First-principles data

Formula, Space group, System, Method, Remark, Result
Ta₃ZrN₄, "P-6m2, hexagonal", on the lattice of Ta3NbN4, DFT-r2SCAN, -, mean density of states in a window of roughly ±0.2 eV centred on EF 0.244 states/eV per atom
La₂Rh, "R-3m, rhombohedral", -, HSEsol, -, mean density of states in a window of roughly ±0.2 eV centred on EF 0.893 states/eV per atom; avg. Fermi velocity vF 3.791 10⁵ m/s
CoNiZnSn, "I-4m2, tetragonal", on the lattice of CoNiZnGe, HSE12s, -, mean density of states in a window of roughly ±0.2 eV centred on EF 0.181 states/eV per atom; electron spin polarization in an energy window around EF -1.38 %; largest local magnetic moment (spin contribution) 1.733 Bohr magnetons
α-diplatinum silicide, -, -, HSE12, -, mean density of states in a window of roughly ±0.2 eV centred on EF 0.193 states/eV per atom; avg. Fermi velocity vF 13.31 10⁵ m/s
As₂O₂Te, "I4/mmm, tetragonal", -, DFT-PBEsol, -, mean density of states in a window of roughly ±0.2 eV centred on EF 0.130 states/eV per atom
WReTe₄, "R3m, rhombohedral", -, rVV10, -, mean density of states in a window of roughly ±0.2 eV centred on EF 0.578 states/eV per atom
VSi, "P2₁3, cubic", -, OFR2, -, mean density of states in a window of roughly ±0.2 eV centred on EF 0.479 states/eV per atom
PtTiCuAl₃, "Pmm2, orthorhombic", -, r2SCAN+SOC, -, mean density of states in a window of roughly ±0.2 eV centred on EF 0.465 states/eV per atom
V5Cr, P4/mmm, on the lattice of Ta5Cr, DFT-PBEsol, doubtful, mean density of states in a window of roughly ±0.2 eV centred on EF 1.985 states/eV per atom; largest local magnetic moment (spin contribution) 1.350 Bohr magnetons; electron spin polarization in an energy window around EF -20.92 %
Co₂PdSn₄, "R-3m, rhombohedral", -, DFT-r2SCAN, -, mean density of states in a window of roughly ±0.2 eV centred on EF 0.567 states/eV per atom
Ca₂Cu₂AsSb, "P-6m2, hexagonal", -2.4% biaxial strain in the (10-10) plane, DFT-PBEsol, -, mean density of states in a window of roughly ±0.2 eV centred on EF 0.152 states/eV per atom; E_strain 9.680 meV atom⁻¹; mean in-plane stress (negative in compression) -3.207 GPa
Ti2RuZn, P4/mmm, -, DFT-r2SCAN, -, mean density of states in a window of roughly ±0.2 eV centred on EF 0.396 states/eV per atom; avg. Fermi velocity vF 3.326 10⁵ m/s